When the reaction Si-H + CH3OH → Si-OCH3 + H2 of one molecule with one Si-H bond in hydrogenated amorphous silicon carbide (SiC:H) with 42% H (modelled as Si40C44H60) (at one 1.49 Å bond picked for a low transition state, with the attacked Si bonded to 1 H and 3 C, and the leaving H to 1 Si) is calculated with r2SCAN+rVV10 (remark: the glass is a bond-switching model), the ZPE correction to the energy of the reactant complex (relative to the isolated molecule and pristine glass) is 0.04 eV, the ΔE_ZPE at the TS (vs. free gas + empty glass) is -0.07 eV and the zero-point energy correction to the energy of reaction (from the gas-phase molecule and the empty glass, with the by-product released as free gas) is -0.18 eV.
We ran harmonic transition-state theory on r2SCAN+rVV10//rev-vdW-DF2 on the loss of one H atom from adsorbed (CH3)3CNH2 to the Rh(111) surface, leaving CH3C(CH2)(CH3)NH2* and H*, at a fluorine precoverage of 9.9 atoms per nm² (supercell area of 1.01 nm²) (remark: the same calculation in rev-vdW-DF2 missed its lab check on clean surfaces' barriers; any barrier to entering the layer is left out; the slab's lower magnetic state isn't used; may be too fast, as any rise to the separated fragments isn't counted) and found that its log10 of the unblocked reaction probability per gas-surface encounter at 300 °C (no blocking by the layer) is 0.0.
When the band of the rock of CH3 bonded to N (the 3rd highest in wavenumber of 4 such; one mode per cell) at the reacting site before the step NMe2* + H* → HNMe2 (earlier: HNMe2 dissociates at a bond to H) on Mo(110) (clean) (1.1 nm² surface cell) is calculated with rev-vdW-DF2 (remark: not checked against measurements), the surface-normal component of the infrared intensity per cell is 0.0 km/mol.
When the reaction Hf* + 4 F* + 3 iPrOH(g) → Hf vacancy + HfF(OiPr)3(g) + 3 HF(g) at a top Hf atom (originally bonded to 6 F) on HfF4 (100) (1.52 nm² supercell) is calculated with ωB97M-V//r2SCAN+rVV10 (remark: r2SCAN+rVV10 missed its lab check on which materials etch), the overall reaction energy per atom removed is 4.80 eV.
We ran binary-encounter-Bethe (BEB) theory on G0W0 levels//ωB97X-D3(BJ) on gaseous ZnH(NiPr2) (name: (diisopropylamido)hydridozinc) (remark: not checked against measurements) and found that its total electron-impact ionization cross section at 50 eV is 21.6 Å², its total electron-impact ionization cross section at 70 eV is 23.0 Å², its total electron-impact ionization cross section at 100 eV is 22.6 Å², its total electron-impact ionization cross section at 200 eV is 18.5 Å², its total electron-impact ionization cross section at 500 eV is 11.3 Å² and its total electron-impact ionization cross section at 1000 eV is 6.97 Å².
We ran DD-PBE0 on HSE06 geometries on the Al–Sn complex (Al_Si–Sn_Si) in α-quartz SiO2 in P3_221 (charge +1, spin 1, about C1 symmetry, nucleus: Al with 4 O at 1.67 to 1.81 Å, part of the defect, 1.81 Å from the atom with the most spin) (remark: HSE06, which gave the structure, may spread the hole too far) and found that its ²⁷Al quadrupolar coupling constant is -17.1 MHz and its Voronoi spin population of the atom is -0.015 electrons.
When a Ga atom (neighbours O at 1.88, 1.88 and 1.94 Å; H at 1.61 and 2.03 Å; nearest metal Ga at 3.00 Å; 1.61 Å from the defect) at an O vacancy holding two H (charge +1; as two H on metals; the missing O was bonded to 2 Ga and 1 Zn; nearest metals Ga at 1.8 Å, Ga at 2.2 Å, Zn at 2.3 Å, Ga at 2.9 Å and Ga at 3.2 Å) in gallium zinc oxide (amorphous, 5 Ga per 1 Zn) is calculated with r2SCAN (remark: a learned potential made the glass; the structure isn't a minimum in HSE06; this form is never the stable one in HSE06), the s-like net spin within the atom's PAW radius is -0.010 electrons, the p-projected spin density integrated over the atomic PAW sphere is 0.000 electrons and the d-orbital spin population in the atom's PAW sphere is 0.022 electrons.
We ran HISS on O-site N near the a-SiO2/a-InGaZnO4 interface (6.5 Å into the amorphous InGaZnO4 from interface 1, at a site bonded to 1 Ga + 1 In + 1 Zn, Fermi level at the VBM of amorphous InGaZnO4, against N2 molecules and O2 molecules) (remark: one site in one model; includes a wider rearrangement of the stack; not converged with the cell's size; an unsure charge correction; not checked against measurements) and found that its ΔE_f, charge state +4 is -7.03 eV and its ΔE_f, charge state +3 is -3.58 eV.
We ran DD-r2SCAN on the W–H complex (W_Hf–H_i) in monoclinic HfO2 (net spin moment: 2 μB for charge +1, 1 μB for charge 0, metastable defect configuration for charge +1) (remark: the host also self-traps holes; such values missed their lab check) and found that its E_em for hole capture at q = 0 (vertical, if radiative) is 0.85 eV and its optical ionization energy (vertical) for hole detrapping from charge +1 is 6.39 eV.
We ran HSE06 on oxygen vacancy near the a-HfO2/a-SiO2 interface (model 2) (5.3 Å into the amorphous SiO2 from interface 1, total charge 0, reaction: Si-Si + H2O → Si-OH + H-Si) (remark: one path at one site in one model; not checked against measurements) and found that its E_a,fwd is 1.00 eV, its E_a,rev is 2.70 eV and its energy of reaction (final minus initial state) is -1.70 eV.
When an O atom (bonded to 1 In, 1 Ga and 1 Zn; 3.37 Å from the defect) at interstitial H (charge +1; as a hydroxyl; nearest metals Zn at 2.3 Å, Zn at 2.4 Å, Zn at 2.8 Å, Zn at 2.9 Å and In at 2.9 Å) in amorphous InGaZnO_x (In/Ga/Zn molar ratio 1/3/6) is calculated with r2SCAN (remark: such values missed their lab check; a learned potential made the glass), the ¹⁷O C_Q is 3.40 MHz and the electric field gradient asymmetry parameter is 0.47.
We ran r2SCAN+rVV10//rev-vdW-DF2 on the reaction HCN* → CH* + N* on Si-terminated NbSi2(10-12) precovered with 3.9 Si per nm² (1.53 nm² cell) (remark: not checked against measurements; the surface itself rearranges; an adsorbed state may be short-lived; the search may have missed a lower arrangement of the layer) and found that its reaction energy with each species adsorbed separately is -0.86 eV.
When the Ca–Mg complex (Ca_Al–Mg_Al) in w-AlN (charge 0, spin 1, about Cs symmetry, nucleus: Mg with 4 N at 2.00 to 2.06 Å, part of the defect, 3.3 Å from the atom with the most spin) is calculated with r2SCAN on HSE06 geometries (remark: the ground state is unsure; the isotropic part lacks core polarization), the isotropic part of the ²⁵Mg hyperfine tensor is 2.08 MHz and the anisotropic ²⁵Mg hyperfine coupling constant b (A∥ = a + 2b) is -0.16 MHz.
We ran RPBE on r2SCAN geometries on vacancy-mediated migration of Sc in IrAl in Pm-3m (substitutional on the Ir site, paired with V_Ir) (remark: not checked against measurements; may not be converged with the cell's size) and found that its impurity–vacancy binding energy (positive if attractive) is 0.28 eV.
When the reaction NH* → H* + N* on Sc/Si-terminated ScSi(010) (axes c < a < b) is calculated with r2SCAN+rVV10//rev-vdW-DF2 (remark: not checked against measurements), the reaction energy with each species adsorbed separately is 0.01 eV.
We ran r2SCAN on Sc-substituted polar orthorhombic HfO2 with Sc on 12.5% of cation sites and 3.12% of the O sites vacant to compensate it ((001) thin film under 0% epitaxial strain, equal biaxial, one Hf28Sc4O62 SQS supercell, single-domain, Cartesian 1 along the longest lattice vector of the polar cell, 3 along +P with fluorite as the zero of polarization) (remark: not checked against measurements) and found that its effective d33 of a film clamped by its substrate, along the film normal is -2.13 pm/V.